formula & space group & theory & formation energy [eV per atom] \\
\hline
AuNbF6 & Fm-3m & SCAN+rVV10 & -2.52 \\
Hf5AlC2 & P-6m2 & GGA-PBEsol & -0.62 \\
TiCr5 & C2/m & HSE & 0.90 \\
LaHfAu2Ga2 & P-6m2 & r²SCAN & -0.73 \\